First-principles data

At the r²SCAN level, cubic CaSc2O4 in Fd-3m shows a m_e* of 0.88 m_e. According to GGA-PBEsol, rhombohedral Hg3ZnS4 in R3m has a ΔH_f of -0.33 eV/atom. According to r²SCAN+SOC, tetragonal Cu2Si in P4/nmm has an electronic DOS in a window of about ±0.2 eV centered on the Fermi energy of 0.312 states/eV per atom. According to r²SCAN+rVV10, monoclinic NbWS4 in C2/m has a lowest optical phonon frequency at Γ (imaginary shown as negative) of 62.91 cm⁻¹. At the r²SCAN level, rhombohedral Na2PbHgCl6 in R3 (ε_[1-100] = +0.75%, uniaxial) shows an ε_s of 12.5. At the HISS level, CaSn2 in P-3m1 (+1.5% uniaxial strain along [11-20]) shows a volume of 30.6 A^3/atom. According to r²SCAN, tetragonal In5GaS8 in I-4 (at 6 GPa) has an electronic DOS in a window of about ±0.4 eV centered on the Fermi energy of 0.181 states/eV per atom. According to revTPSS, orthorhombic MgNaN in Ama2 has a volume of 16.9 A^3/atom.